SnBe2GeP4 (I-4), V(P), in the growth regime where the defect forms most readily by r²SCAN with HSE06 band edges → formation energy at the VBM for charge state +1 1.28 eV, formation energy at the VBM for charge state 0 1.86 eV, formation energy at the VBM for charge state -1 2.97 eV
SbPS4 (P-1), S(i) by r²SCAN+rVV10 with HSE06 band edges → (+2/+1) level relative to the valence band maximum 0.70 eV, (+2/+1) level's depth below the conduction band minimum 2.05 eV, (+1/0) level relative to the valence band maximum 0.72 eV, (+1/0) level's depth below the conduction band minimum 2.03 eV, (0/−2) level relative to the valence band maximum 1.80 eV, (0/−2) level's depth below the conduction band minimum 0.94 eV
4H-SiC (P63mc), Mo on C's site, site 2b at 1/3 2/3 0.44 by DD-RSH-CAM (remark: further charges may be stable) → (+3/+2) level relative to the valence band maximum 0.57 eV, (+3/+2) level's depth below the conduction band minimum 2.78 eV, (+2/+1) level relative to the valence band maximum 1.38 eV, (+2/+1) level's depth below the conduction band minimum 1.98 eV, (+1/0) level relative to the valence band maximum 1.87 eV, (+1/0) level's depth below the conduction band minimum 1.49 eV
Ca6Sb2AsP (P21/c), Sb on P's site by hybrid DFT (HSE06) (remark: further charges may be stable) → (+2/0) level relative to the valence band maximum 0.11 eV, (+2/0) level's depth below the conduction band minimum 1.58 eV
sapphire (Al2O3), Cl(O)-F(O) by DFT (r2SCAN) → ΔE relative to the closest pair (lowest found, q = +2, d = 3.79 Å) 0.41 eV, ΔE relative to the closest pair (lowest found, q = +2, d = 3.96 Å) 0.08 eV, ΔE relative to the closest pair (lowest found, q = +2, d = 4.34 Å) 0.16 eV
Zn2Si2As3P (C2), Si(Zn), in the growth regime where the defect forms most readily by r²SCAN with HSE06 band edges → formation energy at the VBM for charge state +2 -0.27 eV, formation energy at the VBM for charge state +1 0.87 eV, formation energy at the VBM for charge state 0 2.29 eV, formation energy at the VBM for charge state -1 4.25 eV, formation energy at the VBM for charge state -2 6.53 eV
Lu4Ba3O9 (R3), V(O), on the 9b lattice site at 0.0, 0.54, 0.58 by hybrid DFT (HSE06) (remark: further charges may be stable) → zero-phonon transition energy for hole capture by the q = +1 defect 3.17 eV, relaxation energy for hole capture in charge state +1 1.06 eV, avg. phonon energy (h⁺ capture at q = +1) 37 meV, lower bound to the Huang-Rhys S factor for hole capture at a centre in charge state +1 28.6, classical activation barrier to radiationless hole capture at a centre of charge +1 1.05 eV, vertical emission energy for radiative hole capture by the +1 state 2.11 eV
InZn2AgS4(110) surface (I-42m), top layer Zn2S2, then AgInS2 and, on the other side, top layer AgInS2, then Zn2S2 by DFT (r2SCAN) → averaged surface energy E_surf 0.48 J/m², occupied surface-state energy referenced to the valence band top 0.25 eV, mean direction-averaged surface stress (tensile positive) 0.3 N/m
Fe2As(101) surface (P4/nmm), top layer Fe, then Fe and As by DFT (r2SCAN) → surface energy per unit area 1.0 J/m²
Au2MgY(111) surface (Fm-3m), top layer half a plane of Mg, then Au by DFT (r2SCAN) → vacuum work function 3.8 eV
SnS2 (R-3m), Sn(S), 6c position, (x, y, z) = (0, 0, 0.36) by r²SCAN+rVV10 with HSE06 band edges (remark: further charges may be stable) → zero-phonon transition energy for hole capture by the q = 0 defect 1.74 eV, relaxation energy for hole capture in charge state 0 0.54 eV, avg. phonon energy (h⁺ capture at q = 0) 21 meV, classical activation barrier to radiationless hole capture at a centre of charge 0 0.68 eV, vertical emission energy for radiative hole capture by the 0 state 1.20 eV, photoluminescence linewidth at 300 K for recombination of a valence-band hole with the defect in charge state 0 0.40 eV
AuScSi(10-10) surface (P-6m2), top layer half a plane of Sc, then Si by DFT (r2SCAN) → vacuum work function 3.0 eV